Calculated properties

When V6Ni5Cu4 (space group P42/mnm) is calculated with DFT (r2SCAN), the largest local moment is 1.58 μB, the magnetization is 0.00 T, the absolute DOS spin polarization at E_F is 0.00 % and the energetic preference for ferromagnetism over the lowest-lying alternative ordering is -5.4 meV per magnetic atom.
We ran r²SCAN+U on La₂FeAlO₆ (space group R3̄, no. 148) and found that its largest local moment is 4.00 μB, its magnetization is 0.00 T and its energetic preference for ferromagnetism over the lowest-lying alternative ordering is -12 meV per magnetic atom.